Computed values

ωB97M-V/SMD//B3LYP-D4 gives H2O2-induced Si–Ge bond oxidation with F⁻ participation in aqueous medium for a cluster mimicking SiGe (SiH(GeH3)2-GeH3) (3 additional explicit water molecules, 1 M preassociated etchant, stepwise oxidation) (remark: this method missed its lab check) an E_elec(RC) rel. to isolated reactants of -25.6 kJ mol⁻¹, a ΔE_elec of TS1 (Si–O formation, 2 H transfers) vs. separated reactants of 39.8 kJ mol⁻¹, a ΔE_elec of the intermediate (adduct) vs. separated reactants of 25.0 kJ mol⁻¹, a ΔE_TS2 vs. isolated reactants, Ge-O formation + Si-Ge scission + O-O scission + H transfer of 67.8 kJ mol⁻¹ and an electronic energy of the product complex relative to the isolated reactants of -435.4 kJ mol⁻¹.
LAK on r2SCAN geometries predicts that an O atom (bonded to 2 In and 2 Zn; 2.35 Å from the defect) at interstitial H (charge +1; as a hydroxyl; nearest metals In at 2.5 Å, In at 2.6 Å, In at 2.7 Å, Ga at 2.7 Å and Zn at 3.0 Å) in amorphous indium gallium zinc oxide with an atomic ratio of In:Ga:Zn = 5:1:6 (remark: such values missed their lab check; a learned potential made the glass) has a NQCC C_Q for ¹⁷O of 3.12 MHz.